Calculated properties

CoPt2NiSi4 [Pm]; DFT (PBEsol); enthalpy of formation: -0.70 eV per atom
trigonal Ti2NbCP2 [P3m1, No. 156]; DFT (PBEsol); enthalpy of formation: -0.93 eV per atom
tetragonal titanium niobium oxide (TiNbO4) [I-4m2, No. 119]; r2SCAN meta-GGA; net magnetic moment μ: 0.12 Bohr magnetons per atom
monoclinic iridium palladium nickel silicide (Ir2PdNiSi4) [Pm, No. 6]; SCAN; electronic density of states near the Fermi level (within about 0.2 eV): 0.248 states/eV per atom